At the r2SCAN level, Sc5Pt2As (space group I4/mcm) shows an interband part of Im ε(ω) at a photon energy of 3 eV of 9.6 and an interband part of Im ε(ω) at a photon energy of 5 eV of 8.8.
According to r2SCAN, MgPd9Sb2 (space group P4/mmm) has an interband part of Im ε(ω) at a photon energy of 0.5 eV of 50, an interband part of Im ε(ω) at a photon energy of 0.75 eV of 59, an interband part of Im ε(ω) at a photon energy of 1 eV of 57, an interband part of Im ε(ω) at a photon energy of 1.25 eV of 46, an interband part of Im ε(ω) at a photon energy of 1.5 eV of 40 and an interband part of Im ε(ω) at a photon energy of 2 eV of 31.
According to r2SCAN, Ir$_4$Zn$_3$Ga (space group I4/mmm) has an interband part of Im ε(ω) at a photon energy of 0.5 eV of 35, an interband part of Im ε(ω) at a photon energy of 0.75 eV of 17, an interband part of Im ε(ω) at a photon energy of 1 eV of 8.4, an interband part of Im ε(ω) at a photon energy of 1.25 eV of 4.8, an interband part of Im ε(ω) at a photon energy of 1.5 eV of 4.0 and an interband part of Im ε(ω) at a photon energy of 2 eV of 7.4.
At the r2SCAN level, La3Cu4Al2 (space group C2/m) shows an interband part of Im ε(ω) at a photon energy of 0.5 eV of 77, an interband part of Im ε(ω) at a photon energy of 0.75 eV of 69, an interband part of Im ε(ω) at a photon energy of 1 eV of 46, an interband part of Im ε(ω) at a photon energy of 1.25 eV of 34, an interband part of Im ε(ω) at a photon energy of 1.5 eV of 27 and an interband part of Im ε(ω) at a photon energy of 2 eV of 16.